the gas-phase dissociative ionization e⁻ + CClBr3 → CClBr2⁺ + Br + 2 e⁻ / r2SCAN-D4//ωB97X-D3(BJ) / thermochemical threshold at 0 K 9.96 eV
gas-phase dissociative ionization e⁻ + Hdmamp → CH3C(CH2)(CH3)OH + NMe2⁺ + 2 e⁻, parent molecule: 1-dimethylamino-2-methyl-2-propanol / r2SCAN-D4//ωB97X-D3(BJ) (remark: a ground state's spin is unsure; the ion is taken intact, though it has a lower isomer) / thermochemical threshold at 0 K 11.56 eV
gas-phase ion-pair formation e⁻ + InCl2(OEt) → InCl(OEt)⁺ + Cl⁻ + e⁻ / r2SCAN-D4//ωB97X-D3(BJ) (remark: not checked against measurements) / thermochemical threshold at 0 K 7.67 eV
electron-induced heterolytic dissociation Fe(CO)2 → Fe(CO)⁻ + CO⁺ in the gas phase / r2SCAN-D4//ωB97X-D3(BJ) (remark: not checked against measurements) / thermochemical threshold at 0 K 14.48 eV
the gas-phase dissociative ionization e⁻ + Mo(MeCp)(CO)2(NO) → Mo(CO)2(NO) + MeCp⁺ + 2 e⁻ / r2SCAN-D4//ωB97X-D3(BJ) (remark: not checked against measurements; the double hybrid and the other functionals disagree; a ground state's spin is unsure) / thermochemical threshold at 0 K 12.61 eV
gas-phase dissociative ionization e⁻ + LaCl3(NHMe2) → LaCl3⁺ + HNMe2 + 2 e⁻ / ωB97M-V//ωB97X-D3(BJ) (remark: not checked against measurements) / thermochemical threshold at 0 K 11.56 eV
dissociative attachment process e + SiCl3 → Cl + SiCl2⁻ in the gas phase / ωB97M-V//ωB97X-D3(BJ) (remark: not checked against measurements) / thermochemical threshold at 0 K 1.63 eV
gas-phase dissociative ionization e⁻ + Si(O)HMe → Si(O)Me + H⁺ + 2 e⁻ / B2GP-PLYP-D3(BJ)//ωB97X-D3(BJ) (remark: not checked against measurements) / thermochemical threshold at 0 K 17.08 eV
gas-phase dissociative ionization e⁻ + InHEt → InEt + H⁺ + 2 e⁻ / r2SCAN-D4//ωB97X-D3(BJ) (remark: not checked against measurements) / thermochemical threshold at 0 K 15.18 eV
gas-phase ion-pair formation e⁻ + MoCl(NCMe) → Mo(NCMe)⁺ (rearranged) + Cl⁻ + e⁻, NCMe: acetonitrile / PBE0-D3(BJ)//ωB97X-D3(BJ) (remark: not checked against measurements; a ground state's spin is unsure) / thermochemical threshold at 0 K 6.63 eV
the gas-phase dissociative ionization e⁻ + RuH2(PF3)4 → RuH(PF3)4⁺ + H + 2 e⁻ / B2GP-PLYP-D3(BJ)//ωB97X-D3(BJ) (remark: not checked against measurements) / thermochemical threshold at 0 K 10.47 eV
dissociative electron ionisation of isolated Y(NH2)3 (products: Y(NH2)2, NH2⁺, 2 e⁻) / r2SCAN-D4//ωB97X-D3(BJ) (remark: not checked against measurements) / thermochemical threshold at 0 K 15.07 eV
H⁻ formation from gaseous CoH(CO)3 by electron-induced ion-pair dissociation, leaving Co(CO)3⁺ / r2SCAN-D4//ωB97X-D3(BJ) (remark: not checked against measurements) / thermochemical threshold at 0 K 9.50 eV
gas-phase ion-pair formation e⁻ + Hacac → CH3C(OH)CHCO⁺ + CH3⁻ + e⁻, parent molecule: acetylacetone (enol) / B2GP-PLYP-D3(BJ)//ωB97X-D3(BJ) (remark: not checked against measurements) / thermochemical threshold at 0 K 9.94 eV
gas-phase DEA reaction GaH3 + e⁻ → GaH2 + H⁻ / PBE0-D3(BJ)//ωB97X-D3(BJ) (remark: not checked against measurements) / thermochemical threshold at 0 K 2.69 eV
gas-phase DEA reaction WHCl + e⁻ → WH + Cl⁻ / ωB97M-V//ωB97X-D3(BJ) (remark: not checked against measurements) / thermochemical threshold at 0 K 0.86 eV
gas-phase dissociative ionization e⁻ + GeCl4(py) → GeCl4 + pyridine⁺ + 2 e⁻, py: pyridine / r2SCAN-D4//ωB97X-D3(BJ) (remark: not checked against measurements) / thermochemical threshold at 0 K 8.99 eV
gas-phase dissociative ionization e⁻ + Si(O)Me2 → Si(O)Me⁺ + CH3 + 2 e⁻ / CCSD(T)//ωB97X-D3(BJ) (remark: not checked against measurements) / thermochemical threshold at 0 K 11.74 eV
gas-phase ion-pair formation e⁻ + AlMe3(NH3) → AlMe2(NH3)⁺ + CH3⁻ + e⁻ / PBE0-D3(BJ)//ωB97X-D3(BJ) (remark: not checked against measurements) / thermochemical threshold at 0 K 8.53 eV
the gas-phase dissociative ionization e⁻ + SiH3(OH) → SiH2(OH)⁺ + H + 2 e⁻ / B2GP-PLYP-D3(BJ)//ωB97X-D3(BJ) (remark: not checked against measurements) / thermochemical threshold at 0 K 11.08 eV
process e⁻ + GeH(OH)2 → GeH(OH)⁻ + OH (DEA, gas phase) / r2SCAN-D4//ωB97X-D3(BJ) (remark: not checked against measurements) / thermochemical threshold at 0 K 2.15 eV
gas-phase dissociative ionization e⁻ + Me2C=CH2 → CH3C(CH2)2⁺ + H + 2 e⁻, parent molecule: isobutene / ωB97M-V//ωB97X-D3(BJ) / thermochemical threshold at 0 K 11.56 eV
the gas-phase dissociative ionization e⁻ + SiOF(OH) → SiOF⁺ + OH + 2 e⁻ / B2GP-PLYP-D3(BJ)//ωB97X-D3(BJ) (remark: not checked against measurements) / thermochemical threshold at 0 K 15.31 eV
gas-phase ion-pair formation e⁻ + SbH2(iPr) → SbH(iPr)⁺ (rearranged) + H⁻ + e⁻ / PBE0-D3(BJ)//ωB97X-D3(BJ) (remark: not checked against measurements) / thermochemical threshold at 0 K 9.70 eV
gas-phase dissociative electron attachment e⁻ + Rh(C5Me5)(CO)2 → Rh(CO)2 + C5Me5⁻ / B2GP-PLYP-D3(BJ)//ωB97X-D3(BJ) (remark: not checked against measurements) / thermochemical threshold at 0 K 2.87 eV
the gas-phase dissociative ionization e⁻ + Zr(OMe)3(SMe) → Zr(OMe)2(SMe) + OCH3⁺ (rearranged) + 2 e⁻ / PBE0-D3(BJ)//ωB97X-D3(BJ) (remark: not checked against measurements) / thermochemical threshold at 0 K 12.08 eV
gas-phase dissociative electron attachment e⁻ + PtHMe3 → PtHMe2 + CH3⁻ / PBE0-D3(BJ)//ωB97X-D3(BJ) (remark: not checked against measurements) / thermochemical threshold at 0 K 1.84 eV
gas-phase dissociative electron attachment e⁻ + TiCpBr2 → TiBr2⁻ + Cp / PBE0-D3(BJ)//ωB97X-D3(BJ) (remark: not checked against measurements; a ground state's spin is unsure) / thermochemical threshold at 0 K 2.49 eV
gas-phase dissociative electron attachment e⁻ + NsBu2 → CH3CH2CHNCH(CH3)CH2CH3 + CH3⁻, parent molecule: di-sec-butylaminyl radical / CCSD(T)//ωB97X-D3(BJ) (remark: not checked against measurements) / thermochemical threshold at 0 K 0.72 eV
H⁻ formation from gaseous C2F5CH2OH by electron-induced ion-pair dissociation, leaving CF3CF2CHOH⁺, parent molecule: 2,2,3,3,3-pentafluoro-1-propanol / B2GP-PLYP-D3(BJ)//ωB97X-D3(BJ) (remark: not checked against measurements) / thermochemical threshold at 0 K 11.61 eV
Mg(OH) + F⁺ + 2e⁻ channel in the electron ionization of gas-phase MgF(OH) / PBE0-D3(BJ)//ωB97X-D3(BJ) (remark: not checked against measurements) / thermochemical threshold at 0 K 23.21 eV
the gas-phase dissociative electron attachment e⁻ + BCl3(PH3) → BCl3⁻ + PH3 / ωB97M-V//ωB97X-D3(BJ) (remark: not checked against measurements) / thermochemical threshold at 0 K -0.24 eV